Calculations on F at the Ir(111)/TiN(111) coincidence interface with Ti-terminated TiN (interfacial solute density of one atom per 1.02 nm², 16:13 surface cells in coincidence at 13.9°, TiN side strained by 0.8% and 0.8%) with r2SCAN meta-GGA (remark: not checked against measurements; an idealized interface, with no sites tried inside the TiN; the conductor would break within itself first) yield a surface segregation energy, substitutional solute in bulk Ir to the Ir fracture surface, negative if bound of -4.34 eV.
With r2SCAN meta-GGA, we obtain for F at the Σ11 (113)[1-10] symmetric tilt grain boundary in fcc Ir (one solute atom per 0.86 nm²) (remark: not checked against measurements) a segregation energy to the free surface, referenced to a substitutional solute in bulk Ir, without solute migration to another surface site after cleavage (negative favours segregation) of -4.27 eV.